rutile tin dioxide, In replacing Sn, lowest-energy configuration for each charge state by HSEsol (remark: not checked against measurements) -> relaxation volume of the defect with charge 0 5.3 Å^3
m-HfO$_{2}$($\bar{1}$11) fluorinated to 18.3 F per nm², ligand transfer F* + Al(CH3)3 → CH3* + AlF(CH3)2, which hands CH3 to a top Hf atom (originally bonded to 5 F and 3 O), 1.31 nm² surface cell by RPBE//r2SCAN+rVV10 (remark: r2SCAN+rVV10 missed its lab check on barriers; a higher saddle may lie on the way; the starting site has a lower form; the surface is metastable, as it has a lower form) -> forward activation barrier starting from the adsorbed reactant 0.60 eV, energy of the transition state relative to the isolated reactants 0.70 eV, backward barrier from the adsorbed product state 1.47 eV, overall activation barrier including product desorption (maximum energy increase from any state to a subsequent one) 1.17 eV
IGZO [P2/m, no. 10], Os replacing Ga, Ga and Zn ordered in rows, charge +2, spin 1/2, about Cs symmetry, nucleus: Ga with 4 O at 1.87 to 1.93 Å, 3.19 Å from the atom with the most spin by HSE06 hybrid DFT (remark: the isotropic part lacks core polarization) -> ⁶⁹Ga principal hyperfine coupling constant (smallest in magnitude) -9.64 MHz, ⁶⁹Ga principal hyperfine coupling constant (second largest in magnitude) -10.5 MHz, largest-magnitude principal value of the ⁶⁹Ga hyperfine tensor -10.8 MHz
bilayer of α-In2Se3-type Ga2Se3 (fourfold side down) sliding from AbBcA BcCaB to AbBcA CaAbC stacking, atomic planes listed from the bottom, A/B/C for anions and a/b/c for cations by optB86b-vdW (remark: not checked against measurements; rough, as the gap is nearly or fully closed; sensitive to the choice of valence shells; a change to the β form may be easier than sliding) -> sliding barrier (out of AbBcA BcCaB stacking) 22.04 meV per unit cell, sliding barrier per area (out of AbBcA BcCaB stacking) 1.762 meV/Å², sliding barrier (out of AbBcA CaAbC stacking) 12.64 meV per unit cell
the reaction SiCl3OCH(CH2N(CH3)2)(CH3)* → SiCl2OCH(CH2N(CH3)2)(CH3)* + Cl* on Si-terminated NiSi2(111) by harmonic transition-state theory on RPBE//rev-vdW-DF2 -> log10 of the site-normalized backward rate constant in s⁻¹ at unit coverages, 300 °C -1.4, log10 of the reaction probability per gas-surface collision at 300 °C -18.7
rhodium silicide [Pnma, no. 62], (1 0 2) slab, outer planes as cut: Rh/Si/RhSi/Si at depths of 0.0/0.6/0.9/1.3 Å, axes: 5.6 × 3.1 × 6.4 Å by optB88-vdW//rev-vdW-DF2 (remark: not checked against measurements) -> work function Φ 5.00 eV
amorphous oxide with a metal composition of In:Ga:Zn = 1:1:4, O atom (bonded to 1 In, 1 Ga and 1 Zn at 1.82 to 2.08 Å), defect-free quenched configuration #4 by r2SCAN meta-GGA (remark: such values missed their lab check; a learned potential made the glass) -> ¹⁷O quadrupole coupling constant (C_Q) 5.12 MHz, η (EFG) 0.56
SiH$_{3}$CH$_{3}$ on the Si/Ti-terminated (0001) surface of Ti$_{5}$Si$_{3}$ by rev-vdW-DF2 (remark: this method missed its lab check; the program warned about an electronic state) -> E$_{ads}$ (negative if bound) -2.50 eV, ΔE$_{f}$ (vs. CH$_{4}$(g), SiH$_{4}$(g), H$_{2}$(g)) -2.25 eV
Si(100) 2×1 with both atoms of every dimer bearing one Cl, etch step (*Si)2(*SiCl)Si• + HBr(g) → (*Si)2(*SiCl)SiBr + H(g) (the dangling bond taking Br from HBr), 1.18 nm² surface cell by HSE06-D3(BJ)//r2SCAN+rVV10 with a CCSD(T) cluster correction (remark: this method missed its lab check on barriers; semilocal DFT tends to lower or remove radicals' barriers) -> forward activation barrier starting from the adsorbed reactant 0.78 eV, energy of the transition state relative to the isolated reactants 0.53 eV, backward barrier from the adsorbed product state 0.28 eV, overall activation barrier including product desorption (maximum energy increase from any state to a subsequent one) 0.78 eV
reaction HMe-amd* → Me-amd* + H* on Co/Si-terminated CoSi(100), HMe-amd: N,N'-dimethylacetamidine, Me-amd: N,N'-dimethylacetamidinate by RPBE//rev-vdW-DF2 (remark: not checked against measurements) -> ΔE of reaction with adsorbates at infinite separation -0.70 eV
amorphous Al$_{2}$O$_{3}$ surface with an OH density of 7.2 nm⁻², reaction O-H* + Ru(tmm)(CO)3 → O-Ru(CO)3(tmm·H)* (Ru(tmm)(CO)3 = tricarbonyl(trimethylenemethane)ruthenium), 1.11 nm² supercell by optB88-vdW//r2SCAN+rVV10 (remark: not checked against measurements; one patch of a glass that a learned potential made; the slab has a lower form) -> reaction energy before product desorption, relative to the separated reactants -0.61 eV
gas-phase dissociation Mo(iPrCp)H⁻ → Mo(iPrCp)⁻ + H by ωB97M-V//ωB97X-D3(BJ) (remark: not checked against measurements; a ground state's spin is unsure) -> energy of dissociation at 0 K 3.06 eV
gaseous GeF2, name: difluorogermylene by r2SCAN-D4//ωB97X-D3(BJ) (remark: not checked against measurements) -> adiabatic ionisation potential (AIP) 11.37 eV, EA_vert 0.70 eV, adiabatic electron affinity E$_{ea}$ 0.86 eV, vertical photodetachment energy of the anion 1.02 eV
diamond (carbon), pair made of substitutional O and substitutional Al, lowest-energy configuration for each charge state by HSE06 hybrid DFT -> lowest principal value of the defect elastic dipole, q = +1, Fermi energy at the valence-band maximum (expansion positive) 23.2 eV, intermediate principal value of the elastic dipole tensor (positive = expansive) for charge state +1, Fermi level at the VBM 34.6 eV, P$_{1}$ in the +1 charge state for E$_{F}$ = E$_{v}$ (elastic dipole principal values ordered P$_{1}$ ≥ P$_{2}$ ≥ P$_{3}$, positive for dilatation of the crystal) 34.6 eV
the gas-phase ion-pair formation e⁻ + MoCl4(PMe3) → MoCl4⁻ + PMe3⁺ + e⁻ by PBE0-D3(BJ)//ωB97X-D3(BJ) (remark: not checked against measurements) -> thermodynamic threshold (T = 0 K) 6.41 eV
CO$_{2}$ adsorbed on the Rh(111) surface precovered with 11.9 × 10^14 F atoms/cm², surface cell area 1.01 nm² by r2SCAN+rVV10//rev-vdW-DF2 (remark: the same calculation in rev-vdW-DF2 missed its lab check on clean surfaces; the slab's lower magnetic state isn't used; it binds differently on the clean surface) -> coverage-induced change in adsorption energy from the clean surface (positive if weaker) -0.30 eV
H_i in the interfacial region of GeO$_{2}$ on Ge(001), 4.2 Å into the Ge from interface 1, bonded to 2 Ge at charge +1, bonded to 1 Ge at charge -1 by HISS (remark: one site in one model; a metastable level in HSE06; its rebonding leaves an atom further out short of a bond; the same calculation in HSE06 missed its lab check) -> trap energy E$_{T}$ − E$_{V}$ for the 0/-1 transition, referenced to the Ge valence band 0.56 eV
vapor-phase oxidative addition reaction between Ir(acac)(CO)$_{2}$ and CH$_{4}$ yielding IrH(acac)(CH$_{3}$)(CO)$_{2}$, acac: acetylacetonate by r2SCAN-D4//ωB97X-D3(BJ) (remark: the same calculation in ωB97M-V missed its lab check on activation energies) -> activation enthalpy ΔH‡ at 298 K for the singlet pathway from isolated reactants 159.5 kJ mol⁻¹
amorphous In-Zn oxide (In:Zn = 1:2), O atom (bonded to 4 Zn; 2.90 Å from the defect) at interstitial H (charge +1; as a hydroxyl; nearest metals Zn at 2.4 Å, Zn at 2.6 Å, Zn at 2.6 Å, In at 2.7 Å and Zn at 2.8 Å) by r2SCAN meta-GGA (remark: not checked against measurements; a learned potential made the glass; without the cell's charged background, about 0.2 eV higher per unit of positive charge; with the core hole its sign may differ) -> O 1s BE shift (initial state only) vs. mean O BE of the defect-free film 0.24 eV, change in the atom's initial-state O 1s binding energy on introducing the defect 0.12 eV
iron disilicide [P4/mmm, no. 123], randomly distributed substitutional Fe on Si sites, starting from ferromagnetic order, with defects on 9% of silicon positions, or 6.2 out of 100 sites in the crystal by r2SCAN on PBEsol geometries (remark: this functional tends to overestimate metals' moments) -> DOS at E$_{F}$ 0.28 states/(eV atom)
O$_{2}$CH⁻ formation from gaseous Ru(O$_{2}$CH)$_{2}$ by electron-induced ion-pair dissociation, leaving Ru(O$_{2}$CH)⁺ by r2SCAN-D4//ωB97X-D3(BJ) (remark: not checked against measurements) -> thermodynamic threshold (T = 0 K) 8.95 eV
D022 VNi$_{3}$ by r2SCAN with spin–orbit coupling (remark: not checked against measurements) -> ρ₀λ product along a (constant mean free path approximation) 12.4 ×10⁻¹⁶ Ω m², ρλ along the c axis at constant λ 11.4 ×10⁻¹⁶ Ω m², directionally averaged resistivity–mean free path product, constant-λ approximation 12.1 ×10⁻¹⁶ Ω m²
amorphous InZnO_x (In/Zn = 2/1), O atom (bonded to 2 In and 2 Zn; 2.75 Å from the defect) at an O vacancy holding one H (charge +1; as H on metal; the missing O was bonded to 3 In and 1 Zn; nearest metals Zn at 2.2 Å, In at 2.2 Å, In at 2.3 Å, In at 2.3 Å and Zn at 3.4 Å) by HSE06 on r2SCAN geometries (remark: such values missed their lab check; a learned potential made the glass) -> ¹⁷O quadrupole coupling constant (C_Q) -3.14 MHz
(103) twin in C54-TiSi$_{2}$, cell setting with a < b < c by r2SCAN meta-GGA -> closest Si-Si approach 2.47 Å, shortest silicon-titanium distance 2.50 Å, closest Ti-Ti approach 2.66 Å
amorphous In-Ga-Zn oxide (In:Ga:Zn = 2:1:1), In atom (neighbours O at 2.00, 2.03, 2.09 and 2.12 Å; nearest metal In at 3.16 Å; 2.61 Å from the defect) at an O vacancy (charge +2; the missing O was bonded to 3 In and 1 Zn; nearest metals In at 2.4 Å, Zn at 2.5 Å, In at 2.6 Å, In at 2.6 Å and In at 3.4 Å) by LAK ΔSCF on r2SCAN geometries (remark: not checked against measurements; a learned potential made the glass; without the cell's charged background, about 0.2 eV higher per unit of positive charge) -> core-electron binding energy shift ΔCEBE of In 3d from the In mean in the defect-free film 0.69 eV
otherwise clean Si(001)-2×1, reaction SiH2* → SiH* + H* (decomposition of an adsorbed fragment; the group's H moves to a surface Si atom that is two bonds from its site) bridging the two atoms of one dimer (Si and Ge), 2.36 nm² cell by transition-state theory on HSE06-D3(BJ)//r2SCAN+rVV10 (remark: r2SCAN+rVV10 missed its lab check on barriers; the path was followed in a higher electronic state) -> log k (base 10, s⁻¹), 400 °C 5.0, log k (base 10, s⁻¹), 600 °C 6.8, log k (base 10, s⁻¹), 800 °C 8.0, log k (base 10, s⁻¹), 1000 °C 8.8
thermal ALD of Mo on Mo(321) from MoF6, then CH3OH, doses: 10 Pa for 2 s then 100 Pa for 10 s, with 5 s purges by a mean-field microkinetic model on RPBE//rev-vdW-DF2 (worse than guessing on published processes) (remark: this model missed its lab check; every site acts as a step edge in the model; etching; that may be false, as this functional puts deposition too far uphill; etching may be this functional's error) -> net Mo GPC at 300 °C -1.0 atoms/nm², net Mo GPC at 400 °C -48000 atoms/nm²
4H-silicon carbide, Ge replacing Si, 4H polytype, hexagonal Si site, neutral charge state, defect concentration 1 × 10²⁰ cm⁻³, orientationally averaged by HSE06 (partly with r2SCAN force constants) + T-matrix and Boltzmann transport (remark: the same calculation in r2SCAN missed its lab check) -> lattice thermal conductivity at 300 K with a boundary scattering length of 20 nm 26.9 W/mK, lattice thermal conductivity at 300 K with a boundary scattering length of 100 nm 60.0 W/mK, lattice thermal conductivity at 300 K with a boundary scattering length of 1000 nm 113 W/mK
gas-phase dissociative ionization e⁻ + SeH(iPr) → SeH⁺ + iPr + 2 e⁻ by CCSD(T)//ωB97X-D3(BJ) (remark: not checked against measurements) -> thermodynamic threshold (T = 0 K) 12.34 eV
gas-phase ion-pair formation e⁻ + B(OMe)3 → B(OMe)2⁺ + OCH3⁻ + e⁻ by ωB97M-V//ωB97X-D3(BJ) (remark: not checked against measurements) -> thermodynamic threshold (T = 0 K) 10.20 eV
single Ru dopant replacing a host atom 4.5 Å under the Pd(111) surface by BEEF-vdW on rescaled rev-vdW-DF2 geometries (remark: the same calculation in rev-vdW-DF2 missed its lab check on pure metals) -> substitution energy of Ru for Pd relative to bulk Ru and bulk Pd 0.60 eV
reaction CH3C(CH2)CH2* → tmm* + H* on Mo/N-terminated β-Mo2N(001), tmm: trimethylenemethane by r2SCAN+rVV10//rev-vdW-DF2 (remark: the same calculation in rev-vdW-DF2 missed its lab check) -> forward barrier E$_{a}$,fwd, referenced to the adsorbed reactant 0.35 eV